DFT results

crystal & space group & functional & result \\
\hline
K₂O₁₂Ta₃W & R3̄m, #166 & r²SCAN & density of states at the Fermi level with spin-orbit coupling 0.38 per eV per atom; SOC-corrected cohesive energy 6.33 eV/atom \\
Au₄Ba₃Zn₇ & C2/m, #12 & r²SCAN & density of states at the Fermi level with spin-orbit coupling 0.44 per eV per atom \\
Al₂CoCrIr₂Zr₂ & P4̄m2, #115 & r²SCAN & density of states at the Fermi level with spin-orbit coupling 0.27 per eV per atom; SOC-corrected cohesive energy 5.65 eV/atom \\
HfPo₂ & P3̄m1, #164 & r²SCAN+rVV10 & density of states at the Fermi level with spin-orbit coupling 0.41 per eV per atom \\
Al₂Ir₃Ti & P4/mmm, #123 & r²SCAN & density of states at the Fermi level with spin-orbit coupling 0.33 per eV per atom; SOC-corrected cohesive energy 6.18 eV/atom \\
Ru₅Ta & Cmmm, #65 & r²SCAN & density of states at the Fermi level with spin-orbit coupling 0.92 per eV per atom; SOC-corrected cohesive energy 6.44 eV/atom \\
Ge₄La₂Pt₃V & P4̄m2, #115 & r²SCAN & density of states at the Fermi level with spin-orbit coupling 0.30 per eV per atom \\
Li6Sr3Pb5 & Immm & r²SCAN & density of states at the Fermi level with spin-orbit coupling 0.23 per eV per atom \\
HfInY & P4/nmm, #129 & r²SCAN & density of states at the Fermi level with spin-orbit coupling 0.60 per eV per atom \\
MgPt7Ge2Bi2 & I4/mmm & r²SCAN & density of states at the Fermi level with spin-orbit coupling 0.43 per eV per atom \\
Fe₅Ni₂Pt & I4/mmm, #139 & r²SCAN & density of states at the Fermi level with spin-orbit coupling 0.59 per eV per atom; SOC-corrected cohesive energy 4.79 eV/atom \\
Au₃Bi₂Ge & Imm2, #44 & r²SCAN & density of states at the Fermi level with spin-orbit coupling 0.44 per eV per atom \\
As₂AuTe & P2/m, #10 & r²SCAN & density of states at the Fermi level with spin-orbit coupling 0.40 per eV per atom \\
B₂Hf₂Zn & Cmmm, #65 & r²SCAN & density of states at the Fermi level with spin-orbit coupling 0.19 per eV per atom; SOC-corrected cohesive energy 5.93 eV/atom \\
Be₄Pt₅Ti & P4/mmm, #123 & r²SCAN & density of states at the Fermi level with spin-orbit coupling 0.21 per eV per atom; SOC-corrected cohesive energy 5.38 eV/atom \\
AgLuSn & P6₃mc, #186 & r²SCAN & density of states at the Fermi level with spin-orbit coupling 0.13 per eV per atom \\
Nb₂TaW₃ & P4/mmm, #123 & r²SCAN & density of states at the Fermi level with spin-orbit coupling 0.67 per eV per atom; SOC-corrected cohesive energy 7.22 eV/atom \\
Y4Bi3Te & I4/mmm & r²SCAN+rVV10 & density of states at the Fermi level with spin-orbit coupling 0.27 per eV per atom \\
ZnPt2Se3 & P-3m1 & r²SCAN & density of states at the Fermi level with spin-orbit coupling 0.09 per eV per atom \\
LaPtSn₃ & Cmmm, #65 & r²SCAN & density of states at the Fermi level with spin-orbit coupling 0.26 per eV per atom \\
Hf₃RhSi₃ & Cmcm, #63 & r²SCAN & density of states at the Fermi level with spin-orbit coupling 0.25 per eV per atom; SOC-corrected cohesive energy 6.30 eV/atom \\
Hf₅InRh₆ & Immm, #71 & r²SCAN & density of states at the Fermi level with spin-orbit coupling 0.60 per eV per atom \\
Au₄Sb & Imma, #74 & r²SCAN & density of states at the Fermi level with spin-orbit coupling 0.31 per eV per atom \\
AuGaN₂Zr₄ & P6̄m2, #187 & r²SCAN & density of states at the Fermi level with spin-orbit coupling 0.42 per eV per atom \\
As₃Sb₄ & R3̄m, #166 & r²SCAN+rVV10 & density of states at the Fermi level with spin-orbit coupling 0.10 per eV per atom \\
AuCa₂Ga₃Pd₄ & P4̄m2, #115 & r²SCAN & density of states at the Fermi level with spin-orbit coupling 0.37 per eV per atom \\
AsNiTe₄ & P2/m, #10 & r²SCAN+rVV10 & density of states at the Fermi level with spin-orbit coupling 0.55 per eV per atom \\
TaMo7 & Cmmm & r²SCAN & density of states at the Fermi level with spin-orbit coupling 0.48 per eV per atom \\
Ti4Pt5Al & P4/mmm & r²SCAN & density of states at the Fermi level with spin-orbit coupling 0.75 per eV per atom; SOC-corrected cohesive energy 5.70 eV/atom \\
Ir₂O₇Sr₂ & Fd3̄m, #227 & r²SCAN & density of states at the Fermi level with spin-orbit coupling 0.39 per eV per atom \\
PtSr₂Zn₃ & Fmmm, #69 & r²SCAN & density of states at the Fermi level with spin-orbit coupling 0.48 per eV per atom \\
La₃PdSn₃ & C2/m, #12 & r²SCAN & density of states at the Fermi level with spin-orbit coupling 0.61 per eV per atom \\